First-principles data

DFT-r2SCAN predicts that Si3N4 (P2/m, monoclinic) has a density of 2.98 g/cm³, an energy above competing phases of 55 meV/atom and a cohesive energy of 5.96 eV/atom. Experiment gives Si3N4 (P63/m) a density of 3.2 g/cm³ (ceramic, hot-pressed, >95% Si3N4). Experiment gives Si3N4 (hexagonal) a cohesive energy of 5.93 eV per atom (atomization energy from thermochemical data at 298 K).